Computed values

The reaction RuO4 → RuO4* (between the inhibitors) at a full inhibitor layer of 1-hexyne (bound by BuCCH → C6H9* + ½ H2; 6.3 per nm²), less one molecule per cell, on bare Ru(0001) slab (lateral cell area: 1.57 nm²) was studied in rev-vdW-DF2//r2SCAN+rVV10 (remark: not checked against measurements; the adsorbed precursor is ionized, so this holds only at about one per cell; the top may be a constrained point on the way into the layer), where its activation energy from the adsorbed state equals 0.34 eV.